Calculated properties

1. solid Ru(C7H4BrO2)(acac)2 (C7H4BrO2 has SMILES O=c1ccc(Br)ccc1[O-]), molecular crystal, P21, Z = 2 (primitive cell): rev-vdW-DF2 calculated density 1.840 g/cm³, unit-cell length along the unique axis 7.789 Å
2. HfO2 with the monoclinic P21/c structure, In acceptors on 6.25% of the cation sublattice, O-site vacancies (1.56%) providing charge compensation, in-plane cell vectors of the polar phase's (111) plane scaled by 0% biaxial strain, own orientation of lowest energy, one special quasi-random Hf30In2O63 cell: r2SCAN+rVV10 (remark: the monoclinic phase is strongly distorted) calculated density 9.769 g/cm³, effective polar-mode frequency 269 cm-1
3. Hf0.5Zr0.5O2 with the monoclinic P21/c structure, Mg acceptors on 6.25% of the cation sublattice, O-site vacancies (3.12%) providing charge compensation, in-plane cell vectors of the polar phase's (111) plane scaled by 0% biaxial strain, own orientation of lowest energy, one special quasi-random Hf15Zr15Mg2O62 cell: r2SCAN+rVV10 (remark: the monoclinic phase is strongly distorted) calculated density 7.607 g/cm³, effective polar-mode frequency 258 cm-1
4. tetragonal (P42/nmc) phase of ZrO2 doped with Y on 6.25% of cation sites, with 1.56% of the O sites vacant for charge compensation, in-plane cell vectors of the polar phase's (111) plane scaled by -2% biaxial strain, own orientation of lowest energy, one special quasi-random Zr30Y2O63 cell: r2SCAN+rVV10 calculated density 6.078 g/cm³, effective polar-mode frequency 244 cm-1
5. solid Nb(C2H6Se)Cl5 (C2H6Se has SMILES C[Se]C), molecular crystal, space group Cmc21, 2 formula units per primitive cell: rev-vdW-DF2 calculated density 2.442 g/cm³, smallest lattice constant 8.063 Å, second-shortest cell length 10.783 Å, longest unit-cell edge 11.862 Å, Γ-point frequency of the lowest optical branch 10 cm-1
6. Al2Ca in No. 227, random substitution of aluminum by calcium, c = 5.9/100 per lattice site, or 9% relative to Al sites only: DFT-PBEsol theoretical density 2.39 g/cm³, volume change relative to the perfect crystal with the same number of lattice sites (uncertainty at least 0.5 percentage points) 6.8 %
7. amorphous W48Si12N40, melt-quenched: DFT-PBEsol (remark: a learned potential made the glass) mass per unit volume 12.9 g/cm³
8. wurtzite GaN doped with 16.7% B on the cation sites, (0001) film, -2% epitaxial strain, one Ga40B8N48 SQS supercell: r2SCAN+rVV10 calculated density 6.149 g/cm³, effective polar-mode frequency perpendicular to the c-axis 622 cm-1, effective polar phonon frequency for E ∥ c 552 cm-1